Computed values

harmonic transition-state theory on RPBE//rev-vdW-DF2 gives BH2OC(CH3)(CHC(CH3)(O))(ads) → BHOC(CH3)(CHC(CH3)(O))(ads) + H(ads) on Mo(321) a base-10 logarithm of the forward reaction rate constant in s⁻¹ at 200 °C of 10.0, a base-10 logarithm of the forward reaction rate constant in s⁻¹ at 300 °C of 10.6, a base-10 logarithm of the forward reaction rate constant in s⁻¹ at 400 °C of 11.0, a common logarithm of the rate constant of the back reaction in s⁻¹ per site, at 300 °C and unit coverages of 4.0 and a log10 of the reaction probability per incident gas molecule at 300 °C of 0.0.

harmonic transition-state theory on r²SCAN+rVV10//rev-vdW-DF2 predicts that C6* chain cleavage to CCCCC* and C* on Ir(211) (chain-C6: a chain of bare carbon atoms) (remark: the same calculation in rev-vdW-DF2 missed its lab check on barriers; a much lower path may exist) has a base-10 logarithm of the forward reaction rate constant in s⁻¹ at 200 °C of -1.2, a base-10 logarithm of the forward reaction rate constant in s⁻¹ at 300 °C of 1.5, a base-10 logarithm of the forward reaction rate constant in s⁻¹ at 400 °C of 3.4 and a common logarithm of the rate constant of the back reaction in s⁻¹ per site, at 300 °C and unit coverages of -2.1.

harmonic transition-state theory on r²SCAN+rVV10//rev-vdW-DF2 gives the reaction CCCC* → 2 C2* on Si-terminated Mo3Si(110) (remark: the same calculation in rev-vdW-DF2 missed its lab check on barriers) a base-10 logarithm of the forward reaction rate constant in s⁻¹ at 200 °C of 2.4, a base-10 logarithm of the forward reaction rate constant in s⁻¹ at 300 °C of 4.3, a base-10 logarithm of the forward reaction rate constant in s⁻¹ at 400 °C of 5.7 and a common logarithm of the rate constant of the back reaction in s⁻¹ per site, at 300 °C and unit coverages of 2.2.

harmonic transition-state theory on r²SCAN+rVV10//rev-vdW-DF2 predicts that the elementary step N2H4* + Cl* → NH2NH* + HCl* on Rh(211) (remark: the same calculation in rev-vdW-DF2 missed its lab check on barriers; freeing the products takes more than this barrier; the slab's lower magnetic state isn't used; a reactant or product has no intact minimum) has a base-10 logarithm of the per-site forward rate constant in s⁻¹ at 200 °C and unit coverages of -4.2, a base-10 logarithm of the per-site forward rate constant in s⁻¹ at 300 °C and unit coverages of -1.0 and a base-10 logarithm of the per-site forward rate constant in s⁻¹ at 400 °C and unit coverages of 1.3.

harmonic transition-state theory on optB88-vdW//rev-vdW-DF2 gives CH3CH2CH2* → CH3CH2CH* + H* on the Si-terminated (10-11) surface of hexagonal MoSi2 (remark: the same calculation in rev-vdW-DF2 missed its lab check on barriers) a base-10 logarithm of the forward reaction rate constant in s⁻¹ at 200 °C of 5.2, a base-10 logarithm of the forward reaction rate constant in s⁻¹ at 300 °C of 6.5, a base-10 logarithm of the forward reaction rate constant in s⁻¹ at 400 °C of 7.4 and a common logarithm of the rate constant of the back reaction in s⁻¹ per site, at 300 °C and unit coverages of 5.2.

harmonic transition-state theory on rev-vdW-DF2 gives CH3OH(ads) → CH3(ads) + OH(ads) on Al3Ta(110) with Al termination (remark: this method missed its lab check on barriers; a structure isn't fully relaxed; the program warned about an electronic state) a base-10 logarithm of the forward reaction rate constant in s⁻¹ at 200 °C of 5.4, a base-10 logarithm of the forward reaction rate constant in s⁻¹ at 300 °C of 6.9, a base-10 logarithm of the forward reaction rate constant in s⁻¹ at 400 °C of 8.0, a common logarithm of the rate constant of the back reaction in s⁻¹ per site, at 300 °C and unit coverages of -8.0 and a log10 of the reaction probability per incident gas molecule at 300 °C of -3.2.

harmonic transition-state theory on optB88-vdW//rev-vdW-DF2 predicts that CH3CH(CH3)CH3(ads) → CH3C(CH3)CH3(ads) + H(ads) on the Ru(0001) surface (remark: the same calculation in rev-vdW-DF2 missed its lab check on barriers) has a base-10 logarithm of the forward reaction rate constant in s⁻¹ at 200 °C of 4.3, a base-10 logarithm of the forward reaction rate constant in s⁻¹ at 300 °C of 5.7, a base-10 logarithm of the forward reaction rate constant in s⁻¹ at 400 °C of 6.7, a common logarithm of the rate constant of the back reaction in s⁻¹ per site, at 300 °C and unit coverages of 6.9 and a log10 of the reaction probability per incident gas molecule at 300 °C of -4.3.

harmonic transition-state theory on rev-vdW-DF2 predicts that the decomposition of adsorbed Ta(NH3)Cl4 to adsorbed Ta(NH2)Cl4 and adsorbed H on the nitrogen-terminated (10-11) face of ε-TaN (remark: this method missed its lab check on barriers) has a base-10 logarithm of the forward reaction rate constant in s⁻¹ at 200 °C of 2.9, a base-10 logarithm of the forward reaction rate constant in s⁻¹ at 300 °C of 4.6 and a base-10 logarithm of the forward reaction rate constant in s⁻¹ at 400 °C of 5.9.

harmonic transition-state theory on rev-vdW-DF2 gives CCCCC* → CCC* + C2* on Si-terminated RhSi(011) (MnP type, lattice parameters b < a < c) (remark: this method missed its lab check on barriers; a much lower path may exist) a base-10 logarithm of the forward reaction rate constant in s⁻¹ at 200 °C of -5.3, a base-10 logarithm of the forward reaction rate constant in s⁻¹ at 300 °C of -2.2, a base-10 logarithm of the forward reaction rate constant in s⁻¹ at 400 °C of 0.1 and a common logarithm of the rate constant of the back reaction in s⁻¹ per site, at 300 °C and unit coverages of 4.3.

harmonic transition-state theory on RPBE//rev-vdW-DF2 predicts that the reaction Ti(CH3)Cl3* + Si* → Ti(CH3)Cl2* + SiCl* on Si-terminated C49-TiSi2(021) (axes a < c < b) has a base-10 logarithm of the per-site forward rate constant in s⁻¹ at 200 °C and unit coverages of 6.0, a base-10 logarithm of the per-site forward rate constant in s⁻¹ at 300 °C and unit coverages of 7.0 and a base-10 logarithm of the per-site forward rate constant in s⁻¹ at 400 °C and unit coverages of 7.7.

harmonic transition-state theory on r²SCAN+rVV10//rev-vdW-DF2 gives C2H2(ads) → 2 CH(ads) on Al3Sc(111) with Al/Sc termination (remark: the same calculation in rev-vdW-DF2 missed its lab check on barriers) a base-10 logarithm of the forward reaction rate constant in s⁻¹ at 200 °C of 2.6, a base-10 logarithm of the forward reaction rate constant in s⁻¹ at 300 °C of 4.5, a base-10 logarithm of the forward reaction rate constant in s⁻¹ at 400 °C of 5.8, a common logarithm of the rate constant of the back reaction in s⁻¹ per site, at 300 °C and unit coverages of 5.5 and a log10 of the reaction probability per incident gas molecule at 300 °C of 0.0.

harmonic transition-state theory on optB88-vdW//rev-vdW-DF2 gives splitting of chemisorbed Ru(C2H5)Cl3 into adsorbed Ru(C2H4)Cl3 and a hydrogen adatom on Al-terminated RuAl(100) (remark: the same calculation in rev-vdW-DF2 missed its lab check on barriers) a base-10 logarithm of the forward reaction rate constant in s⁻¹ at 200 °C of -1.9, a base-10 logarithm of the forward reaction rate constant in s⁻¹ at 300 °C of 0.6 and a base-10 logarithm of the forward reaction rate constant in s⁻¹ at 400 °C of 2.5.

harmonic transition-state theory on r²SCAN+rVV10//rev-vdW-DF2 predicts that the reaction OH* → H* + O* on Ni/Si-terminated NiSi(010) (axes b < a < c) (remark: the same calculation in rev-vdW-DF2 missed its lab check on barriers) has a base-10 logarithm of the forward reaction rate constant in s⁻¹ at 200 °C of 1.7, a base-10 logarithm of the forward reaction rate constant in s⁻¹ at 300 °C of 3.5, a base-10 logarithm of the forward reaction rate constant in s⁻¹ at 400 °C of 4.9 and a common logarithm of the rate constant of the back reaction in s⁻¹ per site, at 300 °C and unit coverages of -1.3.

harmonic transition-state theory on r²SCAN+rVV10//rev-vdW-DF2 gives H2* + Cl* → HCl* + H* on the Si-terminated PtSi(011) surface (b < a < c) (remark: the same calculation in rev-vdW-DF2 missed its lab check on barriers) a base-10 logarithm of the per-site forward rate constant in s⁻¹ at 200 °C and unit coverages of -1.2, a base-10 logarithm of the per-site forward rate constant in s⁻¹ at 300 °C and unit coverages of 0.6, a base-10 logarithm of the per-site forward rate constant in s⁻¹ at 400 °C and unit coverages of 1.9 and a common logarithm of the rate constant of the back reaction in s⁻¹ per site, at 300 °C and unit coverages of 8.7.

harmonic transition-state theory on optB88-vdW//rev-vdW-DF2 gives cyclo[CH2CH2CH2CH2CH2CH]* → cyclo[CH2CH2CH2CH2CHCH]* + H* on Cu(111) (remark: the same calculation in rev-vdW-DF2 missed its lab check on barriers) a base-10 logarithm of the forward reaction rate constant in s⁻¹ at 200 °C of 5.0, a base-10 logarithm of the forward reaction rate constant in s⁻¹ at 300 °C of 6.5, a base-10 logarithm of the forward reaction rate constant in s⁻¹ at 400 °C of 7.6 and a common logarithm of the rate constant of the back reaction in s⁻¹ per site, at 300 °C and unit coverages of 4.2.

harmonic transition-state theory on rev-vdW-DF2 gives CH2CHCHC* → CHCHCHC* + H* on N/Ti-terminated TiN(100) (remark: this method missed its lab check on barriers) a base-10 logarithm of the forward reaction rate constant in s⁻¹ at 200 °C of 0.4, a base-10 logarithm of the forward reaction rate constant in s⁻¹ at 300 °C of 2.5, a base-10 logarithm of the forward reaction rate constant in s⁻¹ at 400 °C of 4.0 and a common logarithm of the rate constant of the back reaction in s⁻¹ per site, at 300 °C and unit coverages of 10.3.

harmonic transition-state theory on RPBE//rev-vdW-DF2 gives the reaction Al(CH3CH(CH2)CH3)2(EtCp)* → Al(CH3CH(CH2)CH3)(EtCp)* + CH3CH(CH2)CH3* on Al/Ir-terminated IrAl(110) (remark: only an estimate, as no saddle converged) a base-10 logarithm of the forward reaction rate constant in s⁻¹ at 200 °C of 8.7, a base-10 logarithm of the forward reaction rate constant in s⁻¹ at 300 °C of 9.5, a base-10 logarithm of the forward reaction rate constant in s⁻¹ at 400 °C of 10.1, a common logarithm of the rate constant of the back reaction in s⁻¹ per site, at 300 °C and unit coverages of 2.4 and a log10 of the reaction probability per incident gas molecule at 300 °C of -7.6.

harmonic transition-state theory on RPBE//rev-vdW-DF2 predicts that the reaction Al(Me-amd)I2* → AlI2* + Me-amd* on Al-terminated θ-CuAl2(001) (Me-amd: N,N'-dimethylacetamidinate) (remark: only an estimate, as no saddle converged) has a base-10 logarithm of the forward reaction rate constant in s⁻¹ at 200 °C of 13.0, a base-10 logarithm of the forward reaction rate constant in s⁻¹ at 300 °C of 13.1, a base-10 logarithm of the forward reaction rate constant in s⁻¹ at 400 °C of 13.1, a common logarithm of the rate constant of the back reaction in s⁻¹ per site, at 300 °C and unit coverages of 5.2 and a log10 of the reaction probability per incident gas molecule at 300 °C of -8.7.

harmonic transition-state theory on optB88-vdW//rev-vdW-DF2 predicts that splitting of chemisorbed SiH3Cl into adsorbed SiH2Cl and a hydrogen adatom on Si-terminated TaSi2(10-12) (remark: the same calculation in rev-vdW-DF2 missed its lab check on barriers; it probably has a faster way to split) has a base-10 logarithm of the forward reaction rate constant in s⁻¹ at 200 °C of 13.0, a base-10 logarithm of the forward reaction rate constant in s⁻¹ at 300 °C of 13.0, a base-10 logarithm of the forward reaction rate constant in s⁻¹ at 400 °C of 13.1, a common logarithm of the rate constant of the back reaction in s⁻¹ per site, at 300 °C and unit coverages of 10.2 and a log10 of the reaction probability per incident gas molecule at 300 °C of 0.0.

harmonic transition-state theory on rev-vdW-DF2 gives the reaction SiH3CH2CHCH2* → CH2CHCH2* + SiH3* on Si-terminated CoSi2(111) (remark: this method missed its lab check on barriers) a base-10 logarithm of the forward reaction rate constant in s⁻¹ at 200 °C of 0.1, a base-10 logarithm of the forward reaction rate constant in s⁻¹ at 300 °C of 2.2, a base-10 logarithm of the forward reaction rate constant in s⁻¹ at 400 °C of 3.7, a common logarithm of the rate constant of the back reaction in s⁻¹ per site, at 300 °C and unit coverages of -4.3 and a log10 of the reaction probability per incident gas molecule at 300 °C of -10.0.

harmonic transition-state theory on RPBE//rev-vdW-DF2 predicts that the elementary step cyclo[C(CHCH3)CHCHCHCH]* + O* -> cyclo[C(CHCH2)CHCHCHCH]* + OH* on the Co(0001) surface has a base-10 logarithm of the per-site forward rate constant in s⁻¹ at 200 °C and unit coverages of 0.9, a base-10 logarithm of the per-site forward rate constant in s⁻¹ at 300 °C and unit coverages of 2.9, a base-10 logarithm of the per-site forward rate constant in s⁻¹ at 400 °C and unit coverages of 4.4 and a common logarithm of the rate constant of the back reaction in s⁻¹ per site, at 300 °C and unit coverages of 4.7.

harmonic transition-state theory on optB88-vdW//rev-vdW-DF2 predicts that the conversion of Ti(CH3C(CH2)CH3)Cl3* to TiCl3* plus CH3C(CH2)CH3* on the Al3Ti(110) slab terminated by aluminum (remark: the same calculation in rev-vdW-DF2 missed its lab check on barriers; the barrier may be far too high, as the path may not begin at the reactant's lowest pose) has a base-10 logarithm of the forward reaction rate constant in s⁻¹ at 200 °C of 7.5, a base-10 logarithm of the forward reaction rate constant in s⁻¹ at 300 °C of 8.7, a base-10 logarithm of the forward reaction rate constant in s⁻¹ at 400 °C of 9.5 and a common logarithm of the rate constant of the back reaction in s⁻¹ per site, at 300 °C and unit coverages of 7.7.

harmonic transition-state theory on r²SCAN+rVV10//rev-vdW-DF2 gives the surface reaction SiF* + H* → HF* + Si* on the Si-terminated Mo5Si3(110) surface (remark: the same calculation in rev-vdW-DF2 missed its lab check on barriers) a base-10 logarithm of the per-site forward rate constant in s⁻¹ at 200 °C and unit coverages of -15.1, a base-10 logarithm of the per-site forward rate constant in s⁻¹ at 300 °C and unit coverages of -10.1, a base-10 logarithm of the per-site forward rate constant in s⁻¹ at 400 °C and unit coverages of -6.6 and a common logarithm of the rate constant of the back reaction in s⁻¹ per site, at 300 °C and unit coverages of 7.4.